Within WC, B2 IrAl (space group Pm-3m) is found to have a density of states within about 0.2 eV of the Fermi level of 0.320 states/eV per atom and a mean Fermi velocity of 4.056 10⁵ m/s.
MgNiC2 (space group P4/nmm) was studied in GGA-PBEsol, where its formation energy equals 0.20 eV per atom.
Ga4PAsSb2 (space group Amm2) was studied in SevenNet-0 (machine-learned potential), where its bulk modulus equals 48 GPa.
CsHg (space group P-1) was studied in r²SCAN, where its elastic Debye temperature equals 63.75 K.
Cu2SiSe3 (space group Cc) (under biaxial strain of +4.5% in the (100) plane) was studied in r²SCAN, where its onset of strong absorption (10 per μm) equals 1.092 eV, its reflectance at 589 nm equals 30.07 %, its refractive index at 589 nm equals 2.991, its extinction coefficient at 589 nm equals 1.086, its refractive index at 193 nm equals 2.223 and its extinction coefficient at 193 nm equals 1.870.
Within HSE, PtPd2Ni6 (space group C2/m) (remark: doubtful: it includes the strain energy of another functional's geometry) is found to have a formation energy of -0.20 eV per atom.
Within B3PW91, SrCa2In2As4 (space group P1) (Cm-type ordering) is found to have a calculated band gap of 1.18 eV.
RhCu (space group Pm-3m) was studied in revTPSS, where its net magnetic moment equals 0.52 μB per atom.
NbRh5 (space group Cmmm) was studied in GGA-PBEsol, where its density of states within about 0.2 eV of the Fermi level equals 0.809 states/eV per atom.
Within MACE-MPA-0 (machine-learned potential), Sc2Te3 (space group Fddd) (+1.5% biaxial strain in the (100) plane) is found to have an energy relative to the unstrained cell of 2.864 meV/atom and a mean in-plane stress, positive in tension of 0.971 GPa.
K2BaSnI6 (space group R3) (at 4 GPa) was studied in HSE, where its lattice constant a equals 8.690 Å, its lattice constant c equals 17.94 Å, its density equals 4.652 g/cm³, its mean distance to the nearest neighbour equals 3.144 Å, its shortest distance from I to its first shell of neighbours equals 3.052 Å and its longest distance from I to its first shell of neighbours equals 3.483 Å.
Within HSE, ζ′-Au5Sn (+3% equibiaxial strain in (0001), other strain components zero) (remark: doubtful: the k-mesh, or the interpolation on it, may be too coarse) is found to have a density of states within about 0.2 eV of the Fermi level of 0.260 states/eV per atom and an energy relative to the unstrained cell of 24.79 meV/atom.